* Cd6S5Se [P2/m], neutral interstitial Cd (Cd_i), 48-atom host supercell: r2SCAN max. displacement of host atoms 0.610 Å
* MgTl2ZnF6 [Fm-3m], Au substituting for Zn, 1 in 4: r2SCAN net μ_spin per cell 1 μ_B, maximum spin magnetic moment on a single atom 0.661 μ_B